Calculated properties

When InGaTe3 (space group Cmc21) is calculated with r2SCAN+D3(BJ) (remark: without LO-TO splitting), the highest-frequency Γ mode without LO–TO splitting is 231 cm^-1.
We ran SevenNet-0 (machine-learned potential) on NaMoIn2F6 (space group Fm-3m) (remark: without LO-TO splitting) and found that its highest-frequency Γ mode without LO–TO splitting is 466 cm^-1.
We ran PET-OMat-S (machine-learned potential) on rhombohedral ordered In₀.₈Ga₀.₂Sb (space group R3m, no. 160) (remark: without LO-TO splitting) and found that its highest-frequency Γ mode without LO–TO splitting is 191 cm^-1.
We ran DFT-r2SCAN on monoclinic Au2 Cs3 P2 Rb1 (space group Pm, no. 6) (remark: without LO-TO splitting) and found that its highest-frequency Γ mode without LO–TO splitting is 295 cm^-1.